Simulation summary

F$_2$ on Si(100)-(2×1) bearing a NH$_2$–H pair on every dimer in the same-side (non-alternating) arrangement along the row (coverage 0.85 per nm², reacted: split into 2 × F (on Si), 1 F-F bond opened) was studied in r2SCAN+rVV10, where its length of the shortest adsorbate-to-surface F-Si bond equals 1.61 Å. atomic F adsorbed on Si-terminated hexagonal MoSi2(10-11) was studied in rev-vdW-DF2, where its d(F_ads–Si_surf), shortest equals 1.64 Å. Within r2SCAN+rVV10, atomic F adsorbed on α-quartz SiO2(0001) with 9.7 F per nm² (at an adsorbate coverage of 0.70 per square nanometre) (remark: a bond of the surface opens) is found to have a length of the shortest adsorbate-to-surface F-Si bond of 1.56 Å. Within rev-vdW-DF2, atomic F adsorbed on bare CoSi2(111), ending in a Si-Co-Si trilayer (at an adsorbate coverage of 0.91 per square nanometre) is found to have a length of the shortest adsorbate-to-surface F-Si bond of 1.63 Å. Within RPBE, F$_2$ on bare NiSi(010), Miller indices referred to the Pnma cell with b as the short axis (coverage 0.89 per nm², reacted: split into 2 × F (on Si), 1 F-F bond opened) (remark: the thin slab distorts; the surface is metastable, as it has a lower form) is found to have a length of the shortest adsorbate-to-surface F-Si bond of 1.64 Å. adsorbed atomic F on Si-terminated PtSi(011) (cell with b < a < c) was studied in rev-vdW-DF2, where its d(F_ads–Si_surf), shortest equals 1.61 Å. Within rev-vdW-DF2, atomic F adsorbed on Si-terminated ZrSi2(021) (axes c < a < b) is found to have a d(F_ads–Si_surf), shortest of 1.73 Å and a d(F_ads–Zr_surf), shortest of 2.37 Å. Within rev-vdW-DF2, atomic F adsorbate on the NiSi$_2$(111) surface with Si termination is found to have a d(F_ads–Si_surf), shortest of 1.62 Å. fluorine adatom at the silicon-terminated (112) face of tetragonal WSi$_2$ was studied in rev-vdW-DF2, where its d(F_ads–Si_surf), shortest equals 1.63 Å.